GGA-PBEsol gives NiS [P42/mmc] a min. optical phonon freq. at Γ (imag. as negative) of 147.9 1/cm.

PET-OMat-S (machine-learned potential) predicts that Co3Ni5B4 [Amm2] (-1% biaxial strain in the (001) plane) has an average volume per atom of 8.6 Å3/atom.